clean Si(001) 2×1, reaction Sn (second layer) + Si (top layer) → Sn (top layer) + Si (second layer) (direct exchange between the top two layers; the two bonded atoms swap places directly, with no adatom or vacancy to help), in-plane supercell area 2.36 nm² / rev-vdW-DF2//r2SCAN+rVV10 (remark: not checked against measurements; a bare dimer is flat rather than buckled in some state) / energy of reaction: -0.45 eV / ΔE to the best-site product found: -0.75 eV
bilayer-stepped 4H-SiC(000$\bar{1}$), otherwise H-saturated, reaction C2H4(g) → C2H4* (addition to dangling bonds; one C atom bonds to the bare site) at a bare Si atom at a step's edge, neighbouring Si atom carrying H, lateral cell area 2.62 nm² / HSE06-D3(BJ)//r2SCAN+rVV10 (remark: not checked against measurements) / ΔE$_{rxn}$ from the separated reactants to the product: -1.09 eV
*SiH$_3$F → *SiH$_3$ + *F over Mo(111) / optB88-vdW//rev-vdW-DF2 (remark: not checked against measurements) / reaction energy with each species adsorbed separately: -1.38 eV
reaction Cu(P(CH3)3)(Cp)* → Cu(cyclo[CCHCHCHCH])(P(CH3)3)* + H* on Al-terminated θ-CuAl2(001) / rev-vdW-DF2 (remark: this method puts whole depositions too far uphill) / reaction energy with each species adsorbed separately: -0.17 eV
*MoF$_2$ + *H → *MoF + *HF over Mo/N-terminated β-phase Mo$_2$N(001) / RPBE//rev-vdW-DF2 (remark: this method puts whole depositions too far uphill) / reaction energy with each species adsorbed separately: 1.37 eV
Si$_{28}$B$_6$P$_4$O$_{75}$ model of BPSG with three B and two P for every 14 Si, reaction B-O + NH3 → B-NH2 + H-O of one molecule with one B-O bond, single site chosen for a low-energy product: bond length 1.36 Å, B under attack bound to 3 O, departing O bound to 1 B and 1 Si with a bond angle of 149° / PBE0-D3(BJ) on r2SCAN+rVV10 geometries (remark: the same calculation in r2SCAN+rVV10 missed its lab check on reaction energies; the glass is a bond-switching model; other bonds change too) / reaction energy relative to the gas-phase molecule and the pristine glass (negative = exothermic): -0.75 eV
otherwise clean Si$_{0.5}$Ge$_{0.5}$(001)(2×1) of an unrelaxed epilayer lattice-locked to silicon, −2.0% biaxial strain, reaction SiHCl2* → SiCl2* + H* (decomposition of an adsorbed fragment; the group's H moves to a surface Si atom that is three or more bonds from its site, and its Si atom bonds to a surface Ge atom that is two bonds from its site) at the two atoms of one dimer (Si-SiHCl2 and Si-H), in-plane supercell area 2.36 nm² / RPBE//r2SCAN+rVV10 (remark: not checked against measurements; one random arrangement of the alloy; the reference surface relaxed to a lower form) / energy of reaction: -0.36 eV
the reaction SiCl3* → SiCl2* + Cl* on Co/Si-terminated CoSi2(110) / r2SCAN+rVV10//rev-vdW-DF2 (remark: not checked against measurements) / reaction energy with each species adsorbed separately: -0.10 eV
W(110) (clean surface), reaction HfCl4 → HfCl3* + Cl* at a full inhibitor layer of dichlorodimethylsilane (bound by SiMe2Cl2 → SiC2H6* + 2 Cl*; 2.0 per nm²), less one molecule per cell,, in-plane cell area 1.48 nm² / optB88-vdW//r2SCAN+rVV10 (remark: not checked against measurements; the inhibitors move aside, over an unknown barrier) / reaction energy to the adsorbed products, relative to the separated reactants: -2.47 eV
amorphous Ta2O5 with 4.7 OH per nm², reaction O-[C5H13O2Si]* + MoO2Cl2 → O-MoO2Cl* + [C5H13O2Si]Cl at a full inhibitor layer of trimethoxy(propyl)silane (bound by Si(nPr)(OMe)3 + H* → SiC5H13O2* + CH4O; 1.6 per nm²), less one molecule per cell,, 1.27 nm² cell / HSE06-D3(BJ)//r2SCAN+rVV10 (remark: not checked against measurements; one patch of a glass that a learned potential made; the separated products may be too high; the slab has a lower form) / E(separated products) − E(separated reactants): 0.56 eV
a-SiO$_2$ slab with 4.1 surface OH per nm², reaction O-H* + Ru(tmm)(CO)3 → O-Ru(CO)3(tmm·H)* (Ru(tmm)(CO)3 = tricarbonyl(trimethylenemethane)ruthenium) at a full inhibitor layer of butyltrihydroxysilane (bound by Si(nBu)(OH)3 + H* → SiC4H11O2* + H2O; 2.8 per nm²), in-plane cell area 1.45 nm² / HSE06-D3(BJ)//r2SCAN+rVV10 (remark: not checked against measurements; one patch of a glass that a learned potential made; the slab has a lower form) / reaction energy to the adsorbed products, relative to the separated reactants: -0.15 eV
elementary step CH$_2$N* → CH$_2$* + N* on the Ru/Si-terminated (110) surface of RuSi in the CsCl structure type / r2SCAN+rVV10//rev-vdW-DF2 (remark: not checked against measurements) / reaction energy with each species adsorbed separately: 0.95 eV
hydroxylated monoclinic HfO$_2$($\bar{1}$11) with terminal OH, bridging OH and H$_2$O densities of 2.3, 2.3 and 2.3 nm⁻², respectively, etch step *Hf + *OH + HI(g) → *Hf-I + H2O(g) (HI turning OH into H2O), 1.31 nm² slab cell / rev-vdW-DF2//r2SCAN+rVV10 (remark: not checked against measurements) / energy of reaction between the separated reactants and the separated products: -0.43 eV / energy of the adsorbed products relative to the separated reactants, before desorption: -1.43 eV / product desorption energy: 1.01 eV
TiN(111), with a full layer of O in the places of the next N, and H on one O in three, carrying the product of Mo(CO)6 → Mo(CO)5* + CO, reaction Mo(CO)5* + H2 → Mo(CO)4(H2)* + CO, in-plane cell area 0.93 nm² / optB88-vdW//r2SCAN+rVV10 (remark: not checked against measurements; the precursor's own reaction is doubtful) / reaction energy to the adsorbed products, relative to the separated reactants: 0.75 eV / E(separated products) − E(separated reactants): 1.09 eV / desorption energy of the gaseous by-product: 0.34 eV
dissociation of SiH$_3$N(C(CH$_3$)(NCH(CH$_3$)$_2$))(CH(CH$_3$)$_2$)* into SiH$_2$N(C(CH$_3$)(NCH(CH$_3$)$_2$))(CH(CH$_3$)$_2$)* and H* on Ni-terminated δ-Ni$_2$Si(100) (b < a < c setting) / RPBE//rev-vdW-DF2 (remark: not checked against measurements) / reaction energy with each species adsorbed separately: -0.40 eV
P2* dissociation into 2 P* on the Ni/Si-terminated NiSi(111) surface / optB88-vdW//rev-vdW-DF2 (remark: not checked against measurements) / reaction energy with each species adsorbed separately: -0.61 eV